LAK predicts that V_O in a TiN(001)/a-HfO2/TiN(001) stack (3-fold Hf-coordinated site in a-HfO2, 6.2 Å from the electrode's outermost plane at interface 1, 8.6×10¹³ cm⁻²) (remark: one site in one model; includes a wider rearrangement of the stack; a lone defect's would differ; not checked against measurements) has a formation energy at the electrode's Fermi level (against O2 molecules) of 6.41 eV, a scavenging energy to move this site's O into the electrode (negative if favourable) (between the electrode's inner atoms) of 8.32 eV, a scavenging energy to move this site's O into the electrode (negative if favourable) (in a vacancy of N that the electrode already has) of 1.90 eV and an energy to move this site's O to the nearer interface (negative if favourable) of 2.17 eV.